Computed values

r2SCAN+D3(BJ) predicts that C4H3OsO4P in Cc has a m_e* of 3.52 mₑ. DFT (PBEsol) gives Y4Ir7Pb6 in Im-3m (+0.5% uniaxial strain along [001]) a density of electronic states g(E) within roughly 0.4 eV on either side of the Fermi level of 0.410 states/eV per atom, an E_strain of 0.307 meV atom⁻¹ and a uniaxial stress (+ tensile, − compressive) of 0.961 GPa. HSEsol gives intermetallic PuRh2 in Fd-3m a computed band gap E_g of 0.00 eV. Experiment gives it a band gap of 0 eV (MgCu2 type, a metal, no gap). r2SCAN meta-GGA predicts that intermetallic Pt2RhCoAl4 in Cmmm has a mass density of 10.24 g cm⁻³, a mean nearest-neighbour distance of 2.580 angstrom, a unit-cell edge length a of 6.693 angstrom, a cell length b of 8.014 angstrom, a c lattice constant of 3.991 angstrom and a mean distance between the rhodium site and the 12 closest atoms of 2.697 angstrom. PET-MAD-S 1.6 (machine-learned potential) gives Cs4RbCuSb2 in R-3m (+1% uniaxial strain along [1-100]) a cell volume per atom of 43.4 A^3/atom. MN12-L gives the yttrium iron iridium silicide YFeIrSi2 in I-4m2 a computed band gap E_g of 0.00 eV. r2SCAN meta-GGA predicts that MgCu2SiSSe3 in Cm (-1.6% biaxial strain in the (001) plane) has a m_e* of 0.19 mₑ. DD-r2SCANH gives C2H8FN4O4P in Cc a computed smallest direct gap of 9.334 eV. LAK predicts that the scandium selenide ScSe3 in Cmcm has a computed band gap E_g of 0.00 eV. DFT (PBEsol) gives ordered In0.5Al2.5PBi2 in Cm an enthalpy of formation of -0.01 eV/atom. r2SCAN meta-GGA predicts that Ca2LaIn9 in I4/mmm has a density of electronic states g(E) within roughly 0.4 eV on either side of the Fermi level of 0.490 states/eV per atom. DFT (PBEsol) gives N2TeZr2 in Immm (ε_biax = +3% in the (001) plane, all other strains zero) (remark: doubtful: the gap is so narrow that the bands may be crossed or inverted) a computed smallest direct gap of 0.223 eV. HISS predicts that Sc4AgNi2Mg in R-3m has a computed band gap E_g of 0.00 eV. DFT (PBEsol) gives LaNbO6PbZn in R3 a mass density of 7.747 g cm⁻³, a mean nearest-neighbour distance of 2.078 angstrom, a unit-cell edge length a of 5.681 angstrom, a c lattice constant of 13.81 angstrom and a mean distance between the lead site and the 12 closest atoms of 2.868 angstrom. PET-OMat-S (machine-learned potential) gives intermetallic Ru2CoPt4Ti in P4/mmm (remark: not the ground state) a lowest zone-centre optic mode frequency (negative when imaginary) of 84.38 cm⁻¹. GFN1-xTB (tight binding) predicts that the magnesium copper silver iodide MgCuAgI4 in Ama2 has a cell volume per atom of 34.8 A^3/atom.